AlCo$_{2}$Mg$_{3}$La$_{2}$ [Cm] by r²SCAN (remark: metallic, and in good metals electrons carry most of the heat) -> ratio of bulk modulus to shear modulus 1.77, v$_{l}$ 4.37 km s⁻¹, S-wave velocity V$_{S}$ 2.48 km s⁻¹, average sound velocity 2.76 km s⁻¹, T$_{Debye}$ 297 K, minimum phonon thermal conductivity 0.68 W/m·K
Mg11Rh2 [I-43m] by r²SCAN (remark: metallic, and in good metals electrons carry most of the heat) -> ratio of bulk modulus to shear modulus 1.88, v$_{l}$ 5.59 km s⁻¹, S-wave velocity V$_{S}$ 3.12 km s⁻¹, average sound velocity 3.47 km s⁻¹, T$_{Debye}$ 385 K, minimum phonon thermal conductivity 0.91 W/m·K